First-principles data

r2SCAN+rVV10 on r2SCAN geometries predicts that one impact of a neutral 50 eV Ar atom on hydroxylated monoclinic HfO2(-111), with 2.3 terminal OH, 2.3 bridging OH and 2.3 H2O per nm² (incident along the normal, aimed at a point 0.1 Å from the highest Hf atom, on a line that passes 1.78 Å from O 1.0 Å below the top and 0.10 Å from Hf 2.1 Å below the top, slab at 0 K, at the moment of the greatest force on the projectile) (remark: not checked against measurements; the pseudopotentials make the closest collision's repulsion too high; one trajectory, not a mean) has a potential energy with respect to the substrate at rest and the projectile at infinite separation of 40.35 eV. RPBE on r2SCAN geometries gives one impact of a neutral 5 eV O atom on F-bearing amorphous SiO2, rearranged (incident along the normal, on a line that passes 0.56 Å from F 1.4 Å below the top and 0.92 Å from Si 2.3 Å below the top, slab at 0 K, at the moment of the greatest force on the projectile) (remark: not checked against measurements; one trajectory, not a mean; a learned potential made the glass) a potential energy with respect to the substrate at rest and the projectile at infinite separation of 3.67 eV.